First-principles data

Q: What does HSE06 give for tetragonal InO<sub>6</sub>TaTi (P4<sub>2</sub>nm)?
A: The magnetic moment is 0.00 μB per atom.